First-principles data

According to DFT-PBEsol, hexagonal NbSe (P6₃/mmc) (keeping the NbS lattice) has a mean density of states in a window of roughly ±0.2 eV centred on E_F of 0.591 states/eV per atom and a mean magnitude of the group velocity on the Fermi surface of 5.667 10⁵ m/s.

According to rVV10, rhombohedral Al₂Te₃ (R3̄m) has a mean density of states in a window of roughly ±0.2 eV centred on E_F of 0.253 states/eV per atom.

At the rev-vdW-DF2 level, Hf3C2N (P-3m1) shows a mean density of states in a window of roughly ±0.2 eV centred on E_F of 0.157 states/eV per atom.

According to DFT-PBEsol, cubic Ti₃Cu (Pm3̄n) (keeping the Ti₃Pd lattice) has a mean density of states in a window of roughly ±0.2 eV centred on E_F of 1.295 states/eV per atom.

According to SCAN+rVV10, WC-type MoN (P6̄m2) (shear strain of +1.5% between the [11̄00] and [112̄0] directions) has a mean density of states in a window of roughly ±0.2 eV centred on E_F of 0.523 states/eV per atom, a mean magnitude of the group velocity on the Fermi surface of 6.601 10⁵ m/s, an E_strain of 1.687 meV per atom and a shear stress of 3.499 GPa.

At the DFT-PBEsol level, tetragonal Ti₂AgH₂ (I4/mmm) shows a mean density of states in a window of roughly ±0.2 eV centred on E_F of 0.679 states/eV per atom.

At the rSCAN level, PtRh2 (Cmcm) shows a mean density of states in a window of roughly ±0.2 eV centred on E_F of 1.834 states/eV per atom.

At the DFT-r2SCAN level, cubic Ta₃Ir (Pm3̄n) shows a mean density of states in a window of roughly ±0.2 eV centred on E_F of 0.323 states/eV per atom, a G_H of 135.1 GPa, a modulus of elasticity (Hill average) of 345.6 GPa, a C11 of 524.1 GPa, a C12 of 128.3 GPa and a C44 of 104.2 GPa.